First-principles data

Formula, Symmetry, Case, Theory, Remark, ΔH_f [eV atom⁻¹], measured
PbAl2HfO6, R32, -, RPBE, doubtful: it includes the strain energy of another functional's geometry, -2.26, -
Na₅Mn₇O₁₆, "P2/m, No. 10", -, PBE+U, -, -1.92, -
antiperovskite Co₄N, -, spins ferromagnetic, DFT-PBEsol, -, 0.01, -
Na₆S₂HCl, "C2, No. 5", -, DFT-PBEsol, -, -0.92, -
PdCuSn₂, "P3̄m1, No. 164", -, DFT-PBE, doubtful: it includes the strain energy of another functional's geometry, -0.26, -
CoAgGe₂, "Pmn2₁, No. 31", -, AM05, doubtful: it includes the strain energy of another functional's geometry, 0.05, -
InGa₂AlSb₄, "R3m, No. 160", -, SevenNet-0 (machine-learned potential), -, -0.14, -
orthorhombic V₂O₅, "Pmmn, No. 59", -, DFT-PBEsol, -, -2.34, formation enthalpy = -373 kcal/mol (298 K)